| Formula | Space group | System | Functional | Remark | Result |
|---|---|---|---|---|---|
| beta-silicon nitride | P63/m, No. 176 | hydrogen–phosphorus complex (H_i–P_Si), N↑ − N↓ equivalent to 0 μB at q = +2 and 1 μB at q = +1, higher-lying local minimum at q = +2 | hybrid DFT (HSE06) | a lower electronic state was found; it has rearranged away from the named sites; one charge is never the lowest (negative U); the pair isn't bound at some charges; one vibration describes it poorly; from an extrapolated curve; such values missed their lab check | Huang-Rhys parameter for charge state +1, from the relaxed geometry of charge state +2 40 |
| β-gallium oxide | C2/m, No. 12 | hydrogen–vacancy complex (H_i–V_O), at the O site with 3 Ga neighbors (average distance 1.91 Å), spin moment 0 μB in the +3 charge state and 1 μB in the +2 charge state, with the +3 charge state in a metastable structure | DD-r²SCAN | it has rearranged away from the named sites; one charge is never the lowest (negative U); the pair isn't bound at some charges; one vibration describes it poorly; such values missed their lab check | Huang-Rhys parameter for charge state +3, from the relaxed geometry of charge state +2 66; effective mode energy in charge state +3, one-dimensional +3/+2 configuration coordinate 27 meV; effective mode energy in charge state +2, one-dimensional +3/+2 configuration coordinate 31 meV |
| baddeleyite-type hafnium oxide | - | carbon substitutional on oxygen (CO), at the O site with 4 Hf neighbors (average distance 2.20 Å), spin moment 0 μB in the 0 charge state and 1 μB in the -1 charge state | hybrid DFT (HSE06) | one charge is never the lowest (negative U); a lower electronic state was found; one vibration describes it poorly; from an extrapolated curve; such values missed their lab check | Huang-Rhys parameter for charge state -1, from the relaxed geometry of charge state 0 110 |
| alpha-alumina | - | hafnium substitutional on aluminum (HfAl), overall spin moment 1 μB when the defect charge is 0, 0 μB when it is -1 | DFT (r2SCAN) | one vibration describes it poorly; such values missed their lab check | Huang-Rhys parameter for charge state 0, from the relaxed geometry of charge state -1 50; effective mode energy in charge state 0, one-dimensional 0/-1 configuration coordinate 43 meV; effective mode energy in charge state -1, one-dimensional 0/-1 configuration coordinate 46 meV; luminescence band width at 0 K for capture of a hole by the defect with charge -1 0.65 eV |
| α-quartz silica | P3221, No. 154 | iron in an interstitial position (Fe_i), N↑ − N↓ equivalent to 3 μB at q = +1 and 4 μB at q = 0, higher-lying local minimum at q = +1 | HISS | one vibration describes it poorly; from an extrapolated curve; such values missed their lab check | Huang-Rhys parameter for charge state 0, from the relaxed geometry of charge state +1 100 |
| wurtzite aluminum nitride | - | nitrogen antisite on the aluminum site (NAl), overall spin moment 1 μB when the defect charge is -1, 2 μB when it is -2 | HISS | one vibration describes it poorly; such values missed their lab check | Huang-Rhys parameter for charge state -1, from the relaxed geometry of charge state -2 18; effective mode energy in charge state -1, one-dimensional -1/-2 configuration coordinate 80 meV; effective mode energy in charge state -2, one-dimensional -1/-2 configuration coordinate 36 meV; luminescence band width at 0 K for capture of a hole by the defect with charge -2 0.44 eV |
| monoclinic zirconia | - | sulfur substitutional on oxygen (SO), at the O site with 3 Zr neighbors (average distance 2.09 Å), spin moment 0 μB in the +6 charge state and 1 μB in the +5 charge state, with the +6 charge state in a metastable structure | DD-r²SCAN | it has rearranged away from the named sites; one charge is never the lowest (negative U); an unsure charge correction; one vibration describes it poorly; such values missed their lab check | Huang-Rhys parameter for charge state +6, from the relaxed geometry of charge state +5 79; effective mode energy in charge state +6, one-dimensional +6/+5 configuration coordinate 38 meV; Huang-Rhys parameter for charge state +5, from the relaxed geometry of charge state +6 55; effective mode energy in charge state +5, one-dimensional +6/+5 configuration coordinate 41 meV |
| hafnon (hafnium silicate) | - | hydrogen in an interstitial position (H_i), overall spin moment 1 μB when the defect charge is 0, 0 μB when it is -1 | DFT (r2SCAN) | one charge is never the lowest (negative U); one vibration describes it poorly; such values missed their lab check | Huang-Rhys parameter for charge state 0, from the relaxed geometry of charge state -1 42; effective mode energy in charge state 0, one-dimensional 0/-1 configuration coordinate 39 meV; Huang-Rhys parameter for charge state -1, from the relaxed geometry of charge state 0 47; effective mode energy in charge state -1, one-dimensional 0/-1 configuration coordinate 48 meV; luminescence band width at 0 K for capture of a hole by the defect with charge -1 0.60 eV |